{"formula": "cubic CsPbF3", "sg": "Pm-3m", "xc": "HSE06@PBE", "computed electronic band gap [eV]": 3.3}
{"formula": "Na6SiS", "sg": "P-6m2", "xc": "PET-OMat-S (machine-learned potential)", "G_Hill [GPa]": 4.15, "polycrystalline Young's modulus (Hill) [GPa]": 11.60, "stiffness matrix element C11 [GPa]": 26.62, "stiffness matrix element C12 [GPa]": 25.13, "stiffness matrix element C13 [GPa]": 7.23, "stiffness matrix element C33 [GPa]": 40.64}
{"formula": "HfZr3O8", "sg": "P-4m2", "case": "under biaxial strain of +1.6% in the (001) plane", "xc": "DFT (PBE)", "volume per atom [Å³/atom]": 12}
{"formula": "ZrReS4", "sg": "P-6m2", "case": "+1% biaxial strain in the (0001) plane", "xc": "LDA+SOC", "electronic density of states near the Fermi level (within about 0.2 eV) [states/eV per atom]": 0.584}
{"formula": "MnSe", "sg": "P63/mmc", "case": "+1.2% biaxial strain in the (11-20) plane", "xc": "MACE-MPA-0 (machine-learned potential)", "remark": "not the ground state", "strain-induced change in total energy [meV atom⁻¹]": 1.707, "mean in-plane stress σ∥ (positive = tensile) [GPa]": 1.128}
{"formula": "BaSr2Ti2SnO9", "sg": "P3m1", "case": "+3% equibiaxial strain in (11-20), other strain components zero", "xc": "rSCAN", "CBM effective mass [mₑ]": 1.64}
{"formula": "GaAl2P3", "sg": "Cc", "xc": "DFT (PBEsol)", "volume per atom [Å³/atom]": 20}
{"formula": "Hf2SnGeO8", "sg": "P2", "xc": "PET-OMat-S (machine-learned potential)", "remark": "without LO-TO splitting", "maximum zone-center phonon frequency (no LO-TO splitting) [cm⁻¹]": 792}
{"formula": "InGaSe2", "sg": "P-6m2", "xc": "PBE+D4", "enthalpy of formation [eV/atom]": -0.5}
{"formula": "hexagonal close-packed Re", "case": "+1.5% equibiaxial strain in (0001), other strain components zero", "xc": "DFT (PBEsol)", "electronic density of states near the Fermi level (within about 0.2 eV) [states/eV per atom]": 0.847, "strain-induced change in total energy [meV atom⁻¹]": 18.75, "mean in-plane stress σ∥ (positive = tensile) [GPa]": 12.97}
{"formula": "KLi2F3", "sg": "Immm", "case": "P = 4.5 GPa", "xc": "PBE+D3(BJ)", "CBM effective mass [mₑ]": 0.67}
{"formula": "hexagonal GeSb4Te7", "sg": "P-3m1", "case": "under biaxial strain of -2% in the (0001) plane", "xc": "rev-vdW-DF2", "unit-cell parameter a [angstrom]": 4.224, "cell length c [angstrom]": 24.12, "density [g/cm^3]": 6.472, "average nearest-neighbor distance [angstrom]": 3.012, "shortest Sb–neighbor distance in the first coordination shell [angstrom]": 3.004, "longest Sb bond length in the first coordination shell [angstrom]": 3.179, "experiment": "unstrained GeSb4Te7 (hexagonal, P-3m1): a = 4.21, c = 23.65 Å; unstrained GeSb4Te7 (trigonal, P-3m1): density = 6.503 g/cm³ (calculated from lattice parameters)"}
{"formula": "Pd4Au3Ag2Cd3", "sg": "P-3m1", "xc": "PET-OMat-S (machine-learned potential)", "remark": "without LO-TO splitting", "maximum zone-center phonon frequency (no LO-TO splitting) [cm⁻¹]": 156}
{"formula": "Ge2Sb2Se2Te3", "sg": "Cm", "xc": "DFT (PBE)", "remark": "doubtful: it includes the strain energy of another functional's geometry", "enthalpy of formation [eV/atom]": -0.1}
{"formula": "InGa3Al2P6", "sg": "Cm", "case": "under biaxial strain of +0.8% in the (100) plane", "xc": "HSE06@PBE", "computed electronic band gap [eV]": 2.1}
{"formula": "anosovite-type Ta3N5", "case": "under biaxial strain of -3.6% in the (001) plane", "xc": "DFT (LDA)", "CBM effective mass [mₑ]": 0.32}